Within r2SCAN, interstitial O near the interface of SiO2 on Si(111) (2.5 Å into the Si from interface 2, bonded to 2 Si at charge 0) (remark: one site in one model; shallow levels aren't counted) is found to have a charge state of lowest formation energy over the whole Si band gap of 0.00 e.
interstitial K near the interface of Si4O5N2 on Si(001) (0.3 Å into the Si from interface 2, bonded to 1 H + 2 N + 6 O at charge +1, bonded to 1 H + 2 N + 2 O + 2 Si at charge -1) was studied in HSE06 (remark: one site in one model; shallow levels aren't counted; its depth differs with its charge), where its charge state of lowest formation energy over the whole Si band gap equals 1 e.